DFT results

- aqueous conversion of HP2O7³⁻ (singlet, protonated at phosphoryl O) to HP2O7³⁻ (singlet, closed by a hydrogen bond from an acidic OH to another of its oxygens, protonated at phosphoryl O), ligand, in any protonation state: pyrophosphate: LC-ωPBE-D3(BJ)/SMD//B3LYP-D4 with no outer waters (remark: not checked against measurements) standard Gibbs energy change at 25 °C -15.7 kJ/mol
- a-SiCN:H with 39 at.% H (modeled as Si₃₆N₂₂C₂₈H₅₄), reaction Si-CH3 + H2S → Si-SH + CH4 of one molecule with one Si-CH3 bond, one typical scissile bond of 1.85 Å, first coordination shell of the attacked Si: 1 H, 2 N, 1 C, of the leaving C: 3 H, 1 Si at 110°, 111° and 111° from the bond: r2SCAN on r2SCAN+rVV10 geometries (remark: the same calculation in r2SCAN+rVV10 missed its lab check on reaction energies; the glass is a bond-switching model) reaction energy (from the free gas and the empty glass, with the by-product removed to the gas, negative if favourable) -0.80 eV
- gas-phase reaction GaCl2(OtBu) → GaCl2(OH) + Me2C=CH2: PBE0-D3(BJ) magnitude of the transition state's imaginary frequency 1283 cm-1, C-H distance in the transition state (breaking bond) 1.258 Å, O-C distance in the transition state (breaking bond) 2.177 Å, O-H distance in the transition state (forming bond) 1.390 Å
- cation-anion co-doped m-HfO₂ (P21/c), Ta on 12.5% of cation sites, N on 6.25% of anion sites, cell and ions relaxed to zero stress, single Hf₂₈Ta₄O₆₀N₄ SQS cell: HSE06 on r2SCAN+rVV10 geometries (remark: not checked against measurements) calculated band gap (counting any defect levels) 4.62 eV